Computed values

| compound | symmetry | case | method | DOS within ~0.2 eV of EF [states/eV per atom] |
|---|---|---|---|---|
| Ti2CSn | P63/mmc | on the lattice of Hf2CSn | DFT-r2SCAN | 0.614 |